Calculated properties

Compound; Symmetry; Theory; Remark; Compression modulus [GPa]; experimental value
LaAu2ZnSi; I-4m2; PET-OMat-S (machine-learned potential); -; 96; -
CsSnO6I; P312; DFT-PBEsol; -; 49; -
Ta2W3Ru4; P-3m1; MACE-MPA-0 (machine-learned potential); -; 250; -
CdSe; Fm-3m; DFT-r2SCAN; -; 71; bulk modulus 74 GPa (6-coordinate, high-pressure phase)
Cs4ZnP2; R-3m; DFT (LDA); -; 18; -
RbPbSbCl6; P312; PBEsol+D3; doubtful: it relaxed to a cell whose proportions differ from the given one's by over 8%; 17; -
Ni3PdSi8; Pm-3m; DFT-PBEsol; -; 151; -
ordered Hg0.75Zn0.25S0.5Se0.5; Cmm2; DFT-PBEsol; -; 59; -
ordered PbSnSe0.5STe0.5; Cm; DFT-PBEsol; -; 49; -
TiMoGe; P4/nmm; DFT-HSE06; -; 187; -
Ti3Ga; Pm-3n; PET-OMAD-S (machine-learned potential); -; 112; -
Ir2RhCo2; Cmcm; DFT-PBEsol; -; 304; -
ordered Zr4Al0.5Ga0.5; P4/m; DFT-HSE06; -; 95; -
LaZnSi; I41md; DFT-HSE06; -; 79; -
tetraarsenic triselenide; R-3m; vdW-DF-cx; -; 53; -
Y3Sb2Te; P-3m1; DFT-r2SCAN; -; 63; -
PbSn3Se2S2; Cmmm; SOGGA11; -; 65; -
InYScAl; F-43m; DFT (LDA); -; 77; -
VZr2S3Se3; P3m1; rVV10; -; 38; -
Sr2IrCuN2; Pmmm; MACE-MPA-0 (machine-learned potential); -; 75; -
dititanium nitride; Cmcm; DFT-PBEsol; -; 176; -
CaLaPdZn2; Imm2; SevenNet-l3i5 (machine-learned potential); -; 53; -
HgAlSF; P3m1; rVV10; -; 22; -
Ni4SnSiO8; F-43m; MACE-MPA-0 (machine-learned potential); -; 181; -